{"compound": "Ba2AgSi", "space_group": "R3m", "system": "(11-20) facet, film thickness 9.1 Å", "method": "HSEsol", "remark": "doubtful: it includes the strain energy of another functional's geometry", "surface formation energy [J/m²]": 0.6}
{"compound": "V6IrGa", "space_group": "Pm-3", "system": "neutral Ga vacancy, 32-atom cell, from the pure elements", "method": "DFT-PBEsol", "E_form [eV]": 4.0}